First-principles data

Q: What does HSE give for an oxygen-site vacancy paired with tungsten on the hafnium site (VO–WHf) in ordered Hf0.5Zr0.5O2 (Pc) (polar orthorhombic phase, Hf and Zr in alternate (001) planes, charge +1, spin 1/2, on the O site with 2 Hf and 2 Zr at a mean 2.19 Å, about C1 symmetry, nucleus: Zr with 6 O at 2.03 to 2.34 Å, 3.35 Å from the atom with the most spin) (remark: hardly checked against measurements for such a metal; the isotropic part is numerically unsure by about 3 MHz; the isotropic part lacks core polarization)?
A: The isotropic component of the ⁹¹Zr hyperfine tensor is 6.76 MHz.

Task: estimate the DD-PBE0 on HSE06 geometries result for silicon on the zirconium site paired with niobium on the zirconium site (SiZr–NbZr) in monoclinic zirconium dioxide (P21/c) (charge 0, spin 1/2, about C1 symmetry, nucleus: Zr with 7 O at 2.03 to 2.31 Å, 3.94 Å from the atom with the most spin) (remark: hardly checked against measurements for such a metal; the isotropic part is numerically unsure by about 3 MHz; the isotropic part lacks core polarization).
Answer: isotropic component of the ⁹¹Zr hyperfine tensor -5.98 MHz

Task: estimate the r²SCAN on HSE06 geometries result for zirconium on the yttrium site paired with aluminum on the yttrium site (ZrY–AlY) in cubic yttria (charge 0, spin 1/2, on the Y site with 6 O at a mean 2.28 Å and the Y site with 6 O at a mean 2.28 Å, about C1 symmetry, nucleus: Zr with 6 O at 2.01 to 2.23 Å, part of the defect, 6.01 Å from the atom with the most spin) (remark: hardly checked against measurements for such a metal; the isotropic part is numerically unsure by about 3 MHz; the isotropic part lacks core polarization; in a test radical the isotropic part was over 25% off the all-electron value).
Answer: isotropic component of the ⁹¹Zr hyperfine tensor -0.31 MHz

Task: estimate the DD-PBE0 on HSE06 geometries result for aluminum on the silicon site (AlSi) in zirconium orthosilicate (I41/amd) (charge +1, spin 1, about C2 symmetry, nucleus: Zr with 8 O at 2.06 to 2.30 Å, 2.22 Å from the atom with the most spin, mean of 2 alike) (remark: a lower, rearranged state exists; the isotropic part is numerically unsure by about 3 MHz; the isotropic part lacks core polarization).
Answer: isotropic component of the ⁹¹Zr hyperfine tensor 4.10 MHz

Task: estimate the r²SCAN on HSE06 geometries result for an oxygen-site vacancy paired with zirconium on the lanthanum site (VO–ZrLa) in hexagonal lanthana (P-3m1) (charge +2, spin 1/2, on the O site with 4 La at a mean 2.39 Å, about C3v symmetry, nucleus: Zr with 6 O at 2.14 to 2.18 Å, part of the defect, 4.04 Å from the atom with the most spin) (remark: hardly checked against measurements for such a metal; the isotropic part is numerically unsure by about 3 MHz; the isotropic part lacks core polarization; in a test radical the isotropic part was over 25% off the all-electron value).
Answer: isotropic component of the ⁹¹Zr hyperfine tensor 5.22 MHz

Task: estimate the PBEsol on HSE06 geometries result for zirconium on the hafnium site paired with lanthanum on the hafnium site (ZrHf–LaHf) in monoclinic hafnia (charge 0, spin 1/2, about C1 symmetry, nucleus: Zr with 7 O at 1.97 to 2.27 Å, part of the defect, 3.89 Å from the atom with the most spin) (remark: the isotropic part is numerically unsure by about 3 MHz; the isotropic part lacks core polarization).
Answer: isotropic component of the ⁹¹Zr hyperfine tensor 0.18 MHz